First-principles data

Crystal; Functional; log10 p (cm^-3); Supersaturation Δμ [eV]
10^19.8 cm⁻³ Ga-doped silicon grown at a temperature of 650 °C; r²SCAN; 19.80; 0.0990